r²SCAN gives tetragonal MgAu<sub>4</sub>Ca<sub>5</sub> (P4/mmm) a ΔE<sub>f</sub> of -0.68 eV/atom. GAM predicts that tetragonal SnCd<sub>2</sub>Pb<sub>2</sub>S<sub>5</sub> (I4mm) has a ΔE<sub>f</sub> of -0.37 eV/atom. SevenNet-l3i5 (machine-learned potential) predicts that orthorhombic ordered Cd<sub>0.5</sub>Hg<sub>0.5</sub>S<sub>0.75</sub>Te<sub>0.25</sub> (Pmmm) has a ΔE<sub>f</sub> of -0.20 eV/atom. r²SCAN+rVV10 gives Cu2Cr3NbS8 (R-3m) a ΔE<sub>f</sub> of -1.02 eV/atom. r²SCAN predicts that trigonal BiCaF<sub>6</sub> (P3) (remark: doubtful: it includes the strain energy of another functional's geometry) has a ΔE<sub>f</sub> of -2.89 eV/atom. r²SCAN+rVV10 gives orthorhombic NiCoTa (Cmcm) a ΔE<sub>f</sub> of -0.19 eV/atom. LDA predicts that TaMo2BC (Pmc21) (remark: doubtful: it includes the strain energy of another functional's geometry) has a ΔE<sub>f</sub> of -0.14 eV/atom. HSE06 gives Co2WSi2 (I4/mmm) a ΔE<sub>f</sub> of 0.04 eV/atom. r²SCAN predicts that tetragonal Y<sub>4</sub>Na<sub>4</sub>Ba (I4/mmm) has a ΔE<sub>f</sub> of 0.38 eV/atom. RPA@r²SCAN gives hexagonal RuMoGe (P-6m2) a ΔE<sub>f</sub> of -0.16 eV/atom. r²SCAN gives Zr3Pd4Si4 (Immm) a ΔE<sub>f</sub> of -0.94 eV/atom. AM05 predicts that orthorhombic PdVSi (Pnma) (remark: doubtful: it includes the strain energy of another functional's geometry) has a ΔE<sub>f</sub> of -0.58 eV/atom.